DFT results

Formula; Symmetry; Functional; u_rms,∥c(Y, 298 K) [Å]; rms thermal displacement of Y atoms normal to the c axis at 298 K [Å]; u_rms,∥c(Mg, 298 K) [Å]; rms thermal displacement of Mg atoms normal to the c axis at 298 K [Å]; u_rms,∥c(Ni, 298 K) [Å]; rms thermal displacement of Ni atoms normal to the c axis at 298 K [Å]
Ni9Mg2Y; R-3m, no. 166; DFT-r2SCAN; 0.086; 0.074; 0.086; 0.086; 0.070; 0.076